non-crystalline In–Ga–Zn oxide with [In]:[Ga]:[Zn] = 1:1:2, Zn atom (bonded to 3 O and 1 H; to 4 O without the defect; 1.96 Å from the defect) at an O vacancy holding two H (charge +2; as one H on metal and a hydroxyl; the missing O was bonded to 1 Ga and 2 Zn; nearest metals Ga at 1.9 Å, Zn at 2.0 Å, Zn at 2.5 Å, Ga at 3.3 Å and Zn at 3.4 Å) by r²SCAN (remark: not checked against measurements; a learned potential made the glass; without the cell's charged background, about 0.2 eV higher per unit of positive charge; with the core hole its sign may differ) => initial-state ΔBE(Zn 1s) vs. the Zn mean in the defect-free film 0.58 eV, initial-state Zn 1s core-level binding energy shift relative to the same atom in the defect-free structure 1.02 eV
wurtzite AlN (space group P63mc), O on N's site next to Y on Al's site, charge 0, spin 1/2, about C1 symmetry, nucleus: Al with 4 N at 1.85 to 1.90 Å, 5.37 Å from the atom with the most spin by HSE (remark: this charge is never the stable one) => ²⁷Al nuclear quadrupole coupling constant (NQCC) -2.34 MHz, asymmetry parameter of the electric-field-gradient (EFG) tensor 0.23, Voronoi spin population of the atom 0.005 electrons, integrated s spin density inside the atomic PAW sphere 0.002 electrons, spin-up minus spin-down p occupation in the atom's PAW sphere 0.001 electrons, Nd↑ − Nd↓ in the atom's PAW sphere 0.001 electrons